First-principles data

Calculations on protactinium vanadium oxide (PaVO5) in C2/c with r2SCAN (on a learned potential's structures, which DFT didn't relax again where its forces were small, with any size correction from that potential's own relaxations) yield a migration energy E_m of Cu_i along the easiest route of 0.328 eV.
With r2SCAN (on a learned potential's structures, which DFT didn't relax again where its forces were small, with any size correction from that potential's own relaxations), we obtain for Cd3SiO5 in P4/nmm a migration energy E_m of Cu_i along the easiest route of 0.535 eV.
With r2SCAN (on a learned potential's structures, which DFT didn't relax again where its forces were small, with any size correction from that potential's own relaxations), we obtain for keatite (SiO2) a migration energy E_m of Cu_i along the easiest route of 0.244 eV.
Calculations on perovskite CaSnO3 with r2SCAN (on a learned potential's structures, which DFT didn't relax again where its forces were small, with any size correction from that potential's own relaxations) yield a migration energy E_m of Cu_i along the easiest route of 0.549 eV.